First-principles data

MoRh in P4/mmm, (110)-oriented surface, slab thickness = 5.8 Å; r2SCAN; WF 4.5 eV
NiTiZr<sub>2</sub> in P4mm, (110)-oriented surface, slab thickness = 8.7 Å; HSEsol (remark: doubtful: it includes the strain energy of another functional's geometry); surface energy per unit area 1.7 J/m²
O<sub>6</sub>UV<sub>2</sub> in P-31m, (11-20)-oriented surface, slab thickness = 7.4 Å; PBEsol; surface energy per unit area 1.2 J/m²
BFe<sub>6</sub>Si<sub>2</sub> in P-62m; PBEsol; bulk modulus B 222 GPa
Al<sub>2</sub>S<sub>3</sub>SeTe in Cm; PBEsol+D3 (remark: doubtful: it includes the strain energy of another functional's geometry); E<sub>mix</sub> (ref. Al<sub>2</sub>Te<sub>2</sub>S<sub>3</sub> and Al<sub>2</sub>Se<sub>2</sub>S<sub>3</sub>, both C2/m) -0.280 meV atom⁻¹
Al<sub>7</sub>As<sub>3</sub>P<sub>2</sub>Sb<sub>2</sub> in R3m, v<sub>Al</sub>[0] defect (site 4 of 7), 56-atom supercell, elemental reference states; HSE06 (remark: doubtful: it includes the strain energy of another functional's geometry); formation energy E<sub>f</sub> 4.5 eV
Pb3Sn2S4Se in Imm2, neutral Pb interstitial, 30-atom cell, from the pure elements; LDA (remark: doubtful: it includes the strain energy of another functional's geometry); formation energy E<sub>f</sub> 1.0 eV
NiSc in Pm-3m, (110)-oriented surface, slab thickness = 8.8 Å; MACE-MPA-0 (machine-learned potential); surface energy per unit area 1.1 J/m²
PdTa in P4/nmm, (100)-oriented surface, slab thickness = 6.6 Å; PBEsol; calculated energy gap 0.0 eV
silicon monotelluride in Cmc2<sub>1</sub>, two-dimensional (2D) nanosheet, 2L; rev-vdW-DF2; IP 4.5 eV
Ag3BiTe4 in Pmn21, (010) surface, 15.5 Å film; PET-MAD-S 1.6 (machine-learned potential); surface energy per unit area 0.2 J/m²
NiSi<sub>3</sub>Sr in I4mm, (100)-oriented surface, slab thickness = 8.3 Å; MGGAC (remark: doubtful); density of electronic states g(E) within roughly 0.2 eV on either side of the Fermi level 0.381 states/eV per atom
ScAgTe2O8 in Cmmm, (010) surface, 10.7 Å film; PBEsol; WF 5.8 eV
Al<sub>3</sub>BN<sub>2</sub>P<sub>2</sub> in P3m1, B<sub>Al</sub>[0] defect (site 2 of 3), 32 atoms per supercell; r2SCAN; density of electronic states g(E) within roughly 0.4 eV on either side of the Fermi level 0.069 states/eV per atom
Zr3GeN in Cmcm, Sc substituting for Zr (14-fold site), 1 in 18; PBEsol; density of electronic states g(E) within roughly 0.4 eV on either side of the Fermi level 0.491 states/eV per atom
InNb in I4/mmm, Tl<sub>In</sub> defect, 1 out of 12; r2SCAN (remark: doubtful: the cells may differ in a second way, such as a distortion that only some of them made, so their differences needn't come from the stated change); density of electronic states g(E) within roughly 0.4 eV on either side of the Fermi level 0.579 states/eV per atom
MgLa2GeO6 in R-3, Cd substituting for Mg, 1 in 4; mBEEF (remark: doubtful: it includes the strain energy of another functional's geometry); substitutional energy 4.7 eV
Br<sub>6</sub>Ga<sub>2</sub>Ra in R3; r2SCAN+D3(BJ); conduction-band effective mass 1.30 m_e
Ba<sub>4</sub>Ge<sub>4</sub>Si<sub>3</sub>Sn in P1; r2SCAN; density of electronic states g(E) within roughly 0.4 eV on either side of the Fermi level 0.182 states/eV per atom; E<sub>mix</sub> (ref. BaSiGe and BaSnGe, both P2/c) 11.04 meV atom⁻¹
CaIn<sub>2</sub>N<sub>2</sub>Zn in Imma; PET-OMAD-S (machine-learned potential); maximum phonon frequency at Γ (simulation cell) 617.5 cm^-1
Al<sub>2</sub>Ga<sub>3</sub>N<sub>2</sub>P<sub>3</sub> in Cm, (010)-oriented surface, slab thickness = 7.1 Å; PET-OMAD-S (machine-learned potential); surface energy per unit area 0.9 J/m²
CoMo<sub>4</sub>Ta<sub>5</sub>, (110)-oriented slab, thickness of about 9 Å, with substitution of the outermost Co by Pt; BEEF-vdW; WF 4.9 eV
Au<sub>8</sub>Ga<sub>3</sub>Sn<sub>2</sub> in C2/m, Ge<sub>Ga</sub> defect (8-fold site), 1 out of 6; PBEsol; substitutional energy 0.5 eV
Nb<sub>10</sub>Si<sub>7</sub> in P-31m, Zn<sub>Si</sub> defect (6-fold site), 1 out of 14; HSE06; substitutional energy 1.7 eV